Calculated properties

- AsP$_{3}$O$_{4}$F$_{4}$ (P1, #1): HSE06+D3(BJ) (remark: doubtful: it includes the strain energy of another functional's geometry) energy of mixing from AsOF and POF in the Cc structure -4.158 meV/atom